Simulation summary

With r2SCAN, we obtain for Cd6Hg12Zn3Te19I2 (space group Cm) (dopants close together) (remark: doubtful: the reference from which the result counts may be unsound) a defect pairing energy (negative when pairing is favourable) of 0.420 eV. With r2SCAN+D3(BJ)-ATM, we obtain for In2Ga5GeP2As6 (space group Amm2) (pair in the far arrangement) (remark: doubtful) a defect pairing energy (negative when pairing is favourable) of -0.036 eV.